When Na8P8O24·6H2O (space group No. 2) is calculated with r2SCAN meta-GGA, the elastic constant C24 is 0.6 GPa, the elastic constant C25 is -0.3 GPa, the elastic constant C26 is -7.3 GPa, the elastic constant C34 is -1.3 GPa, the elastic constant C35 is -3.3 GPa and the elastic constant C36 is 1.5 GPa.
When AuPS4 (space group P-1) is calculated with r2SCAN+rVV10, the elastic constant C44 is 20.4 GPa, the elastic constant C55 is 14.7 GPa, the elastic constant C66 is 14.1 GPa, the elastic constant C14 is 9.4 GPa, the elastic constant C15 is -8.6 GPa and the elastic constant C16 is -7.4 GPa.
We ran r2SCAN meta-GGA on Ag2TiF8 (space group No. 164) (remark: elastically unstable) and found that its elastic constant C11 is 72.1 GPa, its elastic constant C12 is 120 GPa, its elastic constant C13 is 34.6 GPa, its elastic constant C33 is 220 GPa, its elastic constant C44 is 11.8 GPa and its elastic constant C14 is 0.8 GPa.
When CaSc4Au5 (space group No. 123) is calculated with r2SCAN meta-GGA, the elastic constant C11 is 136 GPa, the elastic constant C12 is 81.3 GPa, the elastic constant C13 is 77.7 GPa, the elastic constant C33 is 148 GPa, the elastic constant C44 is 42.1 GPa and the elastic constant C66 is 48.0 GPa.
When laurionite-type lead hydroxide bromide is calculated with r2SCAN meta-GGA, the elastic constant C44 is 9.1 GPa, the elastic constant C55 is 11.4 GPa and the elastic constant C66 is 12.4 GPa.
When LuZnSn2 (space group P4/nmm) is calculated with r2SCAN meta-GGA, the elastic constant C11 is 115 GPa, the elastic constant C12 is 60.5 GPa, the elastic constant C13 is 46.9 GPa, the elastic constant C33 is 96.6 GPa, the elastic constant C44 is 25.5 GPa and the elastic constant C66 is 52.4 GPa.
When Ce3ZnAlS7 (space group No. 173) is calculated with r2SCAN meta-GGA, the elastic constant C11 is 112 GPa, the elastic constant C12 is 33.8 GPa, the elastic constant C13 is 45.5 GPa, the elastic constant C33 is 59.0 GPa and the elastic constant C44 is 33.2 GPa.
We ran r2SCAN meta-GGA on CaHf(BO3)2 (space group R-3) and found that its elastic constant C15 is -9.5 GPa.
We ran r2SCAN+rVV10 on KAuBr4 (space group No. 14) and found that its elastic constant C46 is -0.8 GPa.
We ran r2SCAN meta-GGA on Sc3Mg4Al (space group No. 71) and found that its elastic constant C11 is 74.9 GPa, its elastic constant C12 is 42.5 GPa, its elastic constant C13 is 47.5 GPa, its elastic constant C22 is 124 GPa, its elastic constant C23 is -4.2 GPa and its elastic constant C33 is 108 GPa.
We ran r2SCAN meta-GGA on AmO2 (space group Fm-3m) and found that its elastic constant C11 is 348 GPa, its elastic constant C12 is 114 GPa and its elastic constant C44 is 49.0 GPa.
When germania (space group No. 9) is calculated with r2SCAN meta-GGA (remark: elastically unstable), the elastic constant C44 is 4.7 GPa, the elastic constant C55 is 21.3 GPa, the elastic constant C66 is 4.2 GPa, the elastic constant C15 is -0.3 GPa, the elastic constant C25 is -8.5 GPa and the elastic constant C35 is -0.8 GPa.
We ran r2SCAN meta-GGA on Mg2IrSb (space group No. 194) and found that its elastic constant C11 is 196 GPa, its elastic constant C12 is 143 GPa, its elastic constant C13 is 31.9 GPa, its elastic constant C33 is 174 GPa and its elastic constant C44 is 46.1 GPa.
We ran r2SCAN+rVV10 on BiMnIn2S6 (space group No. 11) and found that its elastic constant C46 is 1.3 GPa.
When Rh2FeSn (space group No. 139) is calculated with r2SCAN meta-GGA, the elastic constant C11 is 283 GPa, the elastic constant C12 is 147 GPa, the elastic constant C13 is 164 GPa, the elastic constant C33 is 288 GPa, the elastic constant C44 is 97.3 GPa and the elastic constant C66 is 114 GPa.
We ran r2SCAN meta-GGA on CaP2N4 (space group No. 9) and found that its elastic constant C46 is -8.4 GPa.